fourth transition state in the aqueous cleavage of the Mo-O bond of MoO2(OH)-OMoO2OH (a cluster model of MoO3) by H2O2 (keeping its O-O bond), 3 further explicit waters, etchant at 1 mol/L, a path on which the metal first binds the new group; at this point: Mo-O breaks; B3LYP-D4/C-PCM; d(Mo–O) for the bond to the leaving group 3.388 Å; absolute value of the imaginary frequency 66 1/cm
gas-phase formation of Mo(CH$_{2}$CHCH$_{2}$)$_{3}$(HCOO) and CH$_{3}$CHCH$_{2}$ from Mo(CH$_{2}$CHCH$_{2}$)$_{4}$ and HCOOH by protonolysis; ωB97X-D3(BJ); length of the newly formed Mo–O bond in the first product 2.21 Å; Mayer bond order between the newly bonded Mo and O atoms in the first product 1.03; Hirshfeld stockholder charge on the first product's molybdenum atom 0.55 e; interatomic distance R(H-C) of the newly created bond in the second product 1.10 Å; MBO(H–C) for the new bond in the second product 0.96
the transition state in the aqueous cleavage of the Mo-O bond of MoO2(OH)-OMoO2OH (a cluster model of MoO3) by acid hydrolysis with H3O⁺, no further explicit waters, etchant at 1 mol/L, hydrolysis; at this point: Mo-O breaks; B3LYP-D4/C-PCM; d(Mo–O) for the bond to the leaving group 2.993 Å; absolute value of the imaginary frequency 31 1/cm
first intermediate in the cleavage of the Mo–O bond of the MoO$_{3}$ cluster model MoO$_{2}$(OH)-OMoO$_{2}$OH by H$_{3}$PO$_{4}$ in aqueous solution, 2 further explicit waters, etchant at 1 mol/L, a path on which the metal first binds the new group; at this point: with the bond whole and a new group other than water on the metal; B3LYP-D4/C-PCM; d(Mo–O) for the bond to the leaving group 1.974 Å